Calculated properties

1. hexagonal InGaSeTe in P-6m2, #187: PET-OMat-S+D3(BJ) (machine-learned potential) lowest q = 0 optical phonon frequency ν_opt (minus sign if imaginary) 18.31 cm-1
2. trigonal W4SSe7 in P3m1, #156, uniaxial strain ε = -1% along [11-20]: GFN1-xTB (tight binding) cell volume per atom 18.4 Å³ per atom
3. RuWC2 in P3m1: PET-MAD-S 1.6 (machine-learned potential) lowest q = 0 optical phonon frequency ν_opt (minus sign if imaginary) 73.31 cm-1
4. NbSeTe, sheet: PBEsol work function φ 5.10 eV
5. MnCo7 in P4/mmm, -1% biaxial strain in the (110) plane: PBE cell volume per atom 11.1 Å³ per atom
6. Be in P63/mmc: r2SCAN+rVV10 (remark: without LO-TO splitting) highest phonon wavenumber at q = 0 (without LO–TO splitting) 717 cm-1
7. tetragonal CdTiO2S in P4/mmm, #123: RPBE calculated bandgap energy 0.00 eV
8. rhombohedral Ru2CoNiAl4 in R-3m, #166, uniaxial strain ε = +2.4% along [0001]: PET-OMat-S (machine-learned potential) cell volume per atom 12.8 Å³ per atom
9. tetragonal ZrCuAl2 in P4/nmm, #129: PBEsol c33 162.4 GPa, c44 59.07 GPa, Hill-averaged Poisson ratio 0.257, polycrystalline longitudinal sound velocity 6.042 km/s, polycrystalline transverse sound velocity 3.456 km/s, Debye temperature ΘD from the average sound velocity 450.6 K
10. LiAgCl2 in P4/mmm: PBE harmonic average of the effective mass of holes over crystal directions 0.660 mₑ, polycrystalline shear modulus in the Voigt-Reuss-Hill approximation 10.91 GPa, aggregate Young's modulus Y (VRH) 29.83 GPa, c11 52.45 GPa, c12 29.44 GPa
11. Ca2MgZn3O6 in R3, -3% biaxial strain in the (0001) plane: PBE+D3(BJ) calculated direct band gap 1.779 eV
12. orthorhombic Ti5V3Si8 in Cmmm, #65: PBEsol enthalpy of formation -0.52 eV per atom